Calculated properties

Q: What does DD-PBE0 on HSE06 geometries give for the O_{N}-Si_{Al} associate in wurtzite AlN in P63mc (charge +1, spin 1/2, about Cs symmetry, nucleus: Al with 1 O at 1.82 Å and 3 N at 1.86 to 1.89 Å, 3.35 Å from the atom with the most spin, mean of 2 alike) (remark: this charge is never the stable one)?
A: The e²qQ/h of ²⁷Al is 6.42 MHz and the spin density integrated over the atom's Voronoi cell is 0.009 electrons.